Computed values

1. rhombohedral Bi$_2$Cd$_2$AuAg (R3m, no. 160), -1% biaxial strain parallel to (0001): GGA-PBE lattice strain perpendicular to the (0001) planes 1.381 %
2. trigonal ordered In$_{0.5}$Al$_{0.5}$N (P3m1, no. 156), +1.5% biaxial strain parallel to (0001): GGA-PBE lattice strain perpendicular to the (0001) planes -0.827 %
3. BaSr3F8 (R-3m), -1% biaxial strain in the (0001) plane: GGA-PBEsol lattice strain perpendicular to the (0001) planes 0.905 %
4. rhombohedral Fe$_2$BiTiO$_6$ (R3, no. 146), +1% biaxial strain parallel to (0001): GGA-PBEsol lattice strain perpendicular to the (0001) planes -1.251 %
5. rhombohedral ordered In$_{0.5}$Ga$_{0.5}$As$_{0.5}$Sb$_{0.5}$ (R3m, no. 160), -1% biaxial strain parallel to (0001): LDA lattice strain perpendicular to the (0001) planes 0.638 %
6. rhombohedral Fe$_2$S$_3$ (R$\bar{3}$c, no. 167), +1.6% biaxial strain parallel to (0001): GGA-PBE lattice strain perpendicular to the (0001) planes -1.341 %
7. rhombohedral ordered Sn$_{0.3}$Ge$_{0.6}$Si$_{0.1}$ (R3m, no. 160), -0.5% biaxial strain parallel to (0001): GGA-PBEsol lattice strain perpendicular to the (0001) planes 0.235 %
8. rhombohedral W$_2$NbTa$_2$C$_5$ (R$\bar{3}$m, no. 166), +3% biaxial strain parallel to (0001): GGA-PBEsol lattice strain perpendicular to the (0001) planes -2.377 %
9. rhombohedral RuBiO$_3$ (R3c, no. 161), -1.5% biaxial strain parallel to (0001): GGA-PBEsol lattice strain perpendicular to the (0001) planes 1.873 %
10. trigonal NiCoRu (P3m1, no. 156), +2% biaxial strain parallel to (0001): GGA-PBEsol lattice strain perpendicular to the (0001) planes -1.119 %
11. rhombohedral Zn$_6$MgSe$_7$ (R3m, no. 160), +0.8% biaxial strain parallel to (0001): GGA-PBE lattice strain perpendicular to the (0001) planes -0.492 %
12. rhombohedral ordered PbS$_{0.5}$Se$_{0.5}$ (R$\bar{3}$m, no. 166), +1% biaxial strain parallel to (0001): GGA-PBEsol lattice strain perpendicular to the (0001) planes -1.087 %